Simulation summary

Calculations on orthorhombic CoFeLu in Imma with DFT-r2SCAN yield a ΔHf of -0.19 eV atom⁻¹.
With DFT-r2SCAN, we obtain for monoclinic CsMg6BF16 in C2/m a mean atomic volume of 13.8 Å³/atom.